First-principles data

formula	symmetry	case	theory	remark	Sr 3d core-level shift (CLS) referenced to the ideal bulk crystal [eV]
tetragonal SrTiO3	I4/mcm	Mg on Ti's site next to interstitial H, charge -1, atom: Sr with 1 H at 2.43 Å and 12 O at 2.57 to 3.00 Å, 2.4 Å from the defect	HSE06 ΔSCF on r2SCAN geometries	such values missed their lab check, which had only other elements	-0.03